First-principles data

Crystal; Space group; Case; Method; Remark; Result
C; Fd-3m, cubic; substitutional niobium atom (NbC), charge -1, spin 1, about Td symmetry, nucleus: C with 4 C at 1.54 Å, 4.36 Å from the atom with the most spin, mean of 12 alike; DD-PBE0 on HSE06 geometries; -; "isotropic ¹³C hyperfine coupling a 1.71 MHz; axial ¹³C hyperfine coupling b (A∥ = a + 2b) 0.25 MHz; net spin on the atom (in its Voronoi cell) 0.002 electrons"
4H-CSi; -; titanium–oxygen defect pair (Ti_{Si}–O_{i}), 4H polytype, charge -1, spin 1/2, on the quasi-cubic site of Si, about Cs symmetry, nucleus: C with 4 Si at 1.87 to 1.89 Å, 3.5 Å from the atom with the most spin, mean of 2 alike; HSE06; "this charge is never the stable one; sensitive to the k-mesh"; "isotropic ¹³C hyperfine coupling a 20.9 MHz; axial ¹³C hyperfine coupling b (A∥ = a + 2b) 0.83 MHz; net spin on the atom (in its Voronoi cell) 0.018 electrons; net s spin on the atom (in its PAW sphere) 0.003 electrons; net p spin on the atom (in its PAW sphere) 0.002 electrons"